DFT results

Within scalar-relativistic r²SCAN, the isolated neutral C–Hf diatomic system (screened-to-unscreened ratio of the internuclear potential, for the lowest state found) (remark: not checked against measurements; lacks spin-orbit coupling, which matters here) is found to have a screening function at an interatomic distance of 1.4 Å of 3.56e-05, a screening function at an interatomic distance of 1.5 Å of -0.000580 and a screening function at an interatomic distance of 1.6 Å of -0.000997.
Within scalar-relativistic r²SCAN, the isolated neutral Se–Lu diatomic system (screened-to-unscreened ratio of the internuclear potential, for the lowest state found) (remark: not checked against measurements) is found to have a screening function at an interatomic distance of 1.4 Å of 0.00130, a screening function at an interatomic distance of 1.5 Å of 0.000866, a screening function at an interatomic distance of 1.6 Å of 0.000536, a screening function at an interatomic distance of 1.8 Å of 8.97e-05, a screening function at an interatomic distance of 2 Å of -0.000162 and a screening function at an interatomic distance of 2.2 Å of -0.000291.
Within scalar-relativistic r²SCAN, the isolated neutral As–Sn diatomic system (screened-to-unscreened ratio of the internuclear potential, for the lowest state found) (remark: not checked against measurements) is found to have a screening function at an interatomic distance of 1.3 Å of 0.00258, a screening function at an interatomic distance of 1.4 Å of 0.00177, a screening function at an interatomic distance of 1.5 Å of 0.00119, a screening function at an interatomic distance of 1.6 Å of 0.000755, a screening function at an interatomic distance of 1.8 Å of 0.000197 and a screening function at an interatomic distance of 2 Å of -9.04e-05.
the isolated neutral P–W diatomic system (screened-to-unscreened ratio of the internuclear potential, for the lowest state found) was studied in scalar-relativistic r²SCAN (remark: not checked against measurements), where its screening function at an interatomic distance of 0.25 Å equals 0.161, its screening function at an interatomic distance of 0.3 Å equals 0.123, its screening function at an interatomic distance of 0.35 Å equals 0.0961, its screening function at an interatomic distance of 0.4 Å equals 0.0763, its screening function at an interatomic distance of 0.45 Å equals 0.0609 and its screening function at an interatomic distance of 0.5 Å equals 0.0486.
the isolated neutral La–Hf diatomic system (screened-to-unscreened ratio of the internuclear potential, for the lowest state found) was studied in scalar-relativistic r²SCAN (remark: not checked against measurements; r2SCAN's free La atom has a configuration that isn't the lowest in CCSD(T); lacks spin-orbit coupling, which matters here), where its screening function at an interatomic distance of 1.8 Å equals 0.000218, its screening function at an interatomic distance of 2 Å equals 3.46e-05, its screening function at an interatomic distance of 2.2 Å equals -5.9e-05 and its screening function at an interatomic distance of 2.4 Å equals -9.82e-05.
an isolated pair of neutral Y and Hg atoms (lowest electronic state found, the interaction energy over the bare nuclei's repulsion) was studied in scalar-relativistic r²SCAN (remark: not checked against measurements), where its screening function at an interatomic distance of 0.35 Å equals 0.0821, its screening function at an interatomic distance of 0.4 Å equals 0.0647, its screening function at an interatomic distance of 0.45 Å equals 0.0510, its screening function at an interatomic distance of 0.5 Å equals 0.0403, its screening function at an interatomic distance of 0.6 Å equals 0.0264 and its screening function at an interatomic distance of 0.7 Å equals 0.0180.
Within scalar-relativistic r²SCAN, an isolated pair of neutral O and W atoms (lowest electronic state found, the interaction energy over the bare nuclei's repulsion) (remark: not checked against measurements; lacks spin-orbit coupling, which matters here) is found to have a screening function at an interatomic distance of 0.8 Å of 0.0136, a screening function at an interatomic distance of 0.9 Å of 0.00851, a screening function at an interatomic distance of 1 Å of 0.00518, a screening function at an interatomic distance of 1.1 Å of 0.00286, a screening function at an interatomic distance of 1.2 Å of 0.00124 and a screening function at an interatomic distance of 1.3 Å of 0.000139.
an isolated pair of neutral As and Au atoms (lowest electronic state found, the interaction energy over the bare nuclei's repulsion) was studied in scalar-relativistic r²SCAN (remark: not checked against measurements), where its screening function at an interatomic distance of 0.8 Å equals 0.0117, its screening function at an interatomic distance of 0.9 Å equals 0.00815, its screening function at an interatomic distance of 1 Å equals 0.00566, its screening function at an interatomic distance of 1.1 Å equals 0.00386, its screening function at an interatomic distance of 1.2 Å equals 0.00260 and its screening function at an interatomic distance of 1.3 Å equals 0.00174.
the isolated neutral Ti–Ge diatomic system (screened-to-unscreened ratio of the internuclear potential, for the lowest state found) was studied in scalar-relativistic r²SCAN (remark: not checked against measurements), where its screening function at an interatomic distance of 0.25 Å equals 0.189, its screening function at an interatomic distance of 0.3 Å equals 0.147, its screening function at an interatomic distance of 0.35 Å equals 0.118, its screening function at an interatomic distance of 0.4 Å equals 0.0963, its screening function at an interatomic distance of 0.45 Å equals 0.0760 and its screening function at an interatomic distance of 0.5 Å equals 0.0599.
Within scalar-relativistic r²SCAN, the isolated neutral K–Rh diatomic system (screened-to-unscreened ratio of the internuclear potential, for the lowest state found) (remark: not checked against measurements) is found to have a screening function at an interatomic distance of 0.6 Å of 0.0426, a screening function at an interatomic distance of 0.7 Å of 0.0296, a screening function at an interatomic distance of 0.8 Å of 0.0198, a screening function at an interatomic distance of 0.9 Å of 0.0132, a screening function at an interatomic distance of 1 Å of 0.00900 and a screening function at an interatomic distance of 1.1 Å of 0.00619.
the isolated neutral Tc–I diatomic system (screened-to-unscreened ratio of the internuclear potential, for the lowest state found) was studied in scalar-relativistic r²SCAN (remark: not checked against measurements; r2SCAN's free Tc atom has a configuration that isn't the lowest in CCSD(T)), where its screening function at an interatomic distance of 1.8 Å equals 0.000391, its screening function at an interatomic distance of 2 Å equals 5.31e-05, its screening function at an interatomic distance of 2.2 Å equals -0.000116 and its screening function at an interatomic distance of 2.4 Å equals -0.000193.
the isolated neutral N–Pt diatomic system (screened-to-unscreened ratio of the internuclear potential, for the lowest state found) was studied in scalar-relativistic r²SCAN (remark: not checked against measurements; lacks spin-orbit coupling, which matters here), where its screening function at an interatomic distance of 0.8 Å equals 0.0144, its screening function at an interatomic distance of 0.9 Å equals 0.00909, its screening function at an interatomic distance of 1 Å equals 0.00560, its screening function at an interatomic distance of 1.1 Å equals 0.00323, its screening function at an interatomic distance of 1.2 Å equals 0.00162 and its screening function at an interatomic distance of 1.3 Å equals 0.000529.
Within scalar-relativistic r²SCAN, the isolated neutral O–Re diatomic system (screened-to-unscreened ratio of the internuclear potential, for the lowest state found) (remark: not checked against measurements) is found to have a screening function at an interatomic distance of 0.2 Å of 0.217, a screening function at an interatomic distance of 0.25 Å of 0.166, a screening function at an interatomic distance of 0.3 Å of 0.129, a screening function at an interatomic distance of 0.35 Å of 0.101, a screening function at an interatomic distance of 0.4 Å of 0.0791 and a screening function at an interatomic distance of 0.45 Å of 0.0632.
Within scalar-relativistic r²SCAN, an isolated Ti⁰–Ti⁰ atom pair (screened-to-unscreened ratio of the internuclear potential, for the lowest state found) (remark: not checked against measurements) is found to have a screening function at an interatomic distance of 0.2 Å of 0.265, a screening function at an interatomic distance of 0.25 Å of 0.207, a screening function at an interatomic distance of 0.3 Å of 0.162, a screening function at an interatomic distance of 0.35 Å of 0.127, a screening function at an interatomic distance of 0.4 Å of 0.101 and a screening function at an interatomic distance of 0.45 Å of 0.0817.
Within scalar-relativistic r²SCAN, an isolated pair of neutral Y and Mo atoms (lowest electronic state found, the interaction energy over the bare nuclei's repulsion) (remark: not checked against measurements) is found to have a screening function at an interatomic distance of 2.2 Å of -0.000135.
the isolated neutral Ar–Pb diatomic system (screened-to-unscreened ratio of the internuclear potential, for the lowest state found) was studied in scalar-relativistic r²SCAN (remark: not checked against measurements), where its screening function at an interatomic distance of 0.3 Å equals 0.121, its screening function at an interatomic distance of 0.35 Å equals 0.0951, its screening function at an interatomic distance of 0.4 Å equals 0.0755, its screening function at an interatomic distance of 0.45 Å equals 0.0605, its screening function at an interatomic distance of 0.5 Å equals 0.0492 and its screening function at an interatomic distance of 0.6 Å equals 0.0338.
Within scalar-relativistic r²SCAN, the isolated neutral P–Cs diatomic system (screened-to-unscreened ratio of the internuclear potential, for the lowest state found) (remark: not checked against measurements) is found to have a screening function at an interatomic distance of 2 Å of 0.000395, a screening function at an interatomic distance of 2.2 Å of 0.000136, a screening function at an interatomic distance of 2.4 Å of -1.72e-05 and a screening function at an interatomic distance of 2.6 Å of -0.000189.
the isolated neutral F–Ar diatomic system (screened-to-unscreened ratio of the internuclear potential, for the lowest state found) was studied in scalar-relativistic r²SCAN (remark: not checked against measurements), where its screening function at an interatomic distance of 1.4 Å equals 0.00353, its screening function at an interatomic distance of 1.5 Å equals 0.00249, its screening function at an interatomic distance of 1.6 Å equals 0.00168, its screening function at an interatomic distance of 1.8 Å equals 0.000658, its screening function at an interatomic distance of 2 Å equals 0.000164 and its screening function at an interatomic distance of 2.2 Å equals -3.72e-05.
an isolated pair of neutral Na and Ti atoms (lowest electronic state found, the interaction energy over the bare nuclei's repulsion) was studied in scalar-relativistic r²SCAN (remark: not checked against measurements; r2SCAN's free Ti atom has a configuration that isn't the lowest in CCSD(T)), where its screening function at an interatomic distance of 2.2 Å equals 0.000209, its screening function at an interatomic distance of 2.4 Å equals -9.14e-05 and its screening function at an interatomic distance of 2.6 Å equals -0.000302.
the isolated neutral Zr–Pt diatomic system (screened-to-unscreened ratio of the internuclear potential, for the lowest state found) was studied in scalar-relativistic r²SCAN (remark: not checked against measurements; r2SCAN's free Zr atom has a configuration that isn't the lowest in CCSD(T); lacks spin-orbit coupling, which matters here), where its screening function at an interatomic distance of 1.8 Å equals -4.71e-05 and its screening function at an interatomic distance of 2 Å equals -0.000204.
the isolated neutral I–Cs diatomic system (screened-to-unscreened ratio of the internuclear potential, for the lowest state found) was studied in scalar-relativistic r²SCAN (remark: not checked against measurements), where its screening function at an interatomic distance of 2.4 Å equals 2.71e-05, its screening function at an interatomic distance of 2.6 Å equals -0.000108 and its screening function at an interatomic distance of 2.8 Å equals -0.000195.
Within scalar-relativistic r²SCAN, the isolated neutral Be–Xe diatomic system (screened-to-unscreened ratio of the internuclear potential, for the lowest state found) (remark: not checked against measurements) is found to have a screening function at an interatomic distance of 0.4 Å of 0.115, a screening function at an interatomic distance of 0.45 Å of 0.0972, a screening function at an interatomic distance of 0.5 Å of 0.0823, a screening function at an interatomic distance of 0.6 Å of 0.0592, a screening function at an interatomic distance of 0.7 Å of 0.0429 and a screening function at an interatomic distance of 0.8 Å of 0.0321.
Within scalar-relativistic r²SCAN, the isolated neutral S–Sn diatomic system (screened-to-unscreened ratio of the internuclear potential, for the lowest state found) (remark: not checked against measurements) is found to have a screening function at an interatomic distance of 0.25 Å of 0.184, a screening function at an interatomic distance of 0.3 Å of 0.147, a screening function at an interatomic distance of 0.35 Å of 0.118, a screening function at an interatomic distance of 0.4 Å of 0.0947, a screening function at an interatomic distance of 0.45 Å of 0.0770 and a screening function at an interatomic distance of 0.5 Å of 0.0636.
Within scalar-relativistic r²SCAN, the isolated neutral Co–I diatomic system (screened-to-unscreened ratio of the internuclear potential, for the lowest state found) (remark: not checked against measurements) is found to have a screening function at an interatomic distance of 0.7 Å of 0.0226, a screening function at an interatomic distance of 0.8 Å of 0.0159 and a screening function at an interatomic distance of 0.9 Å of 0.0111.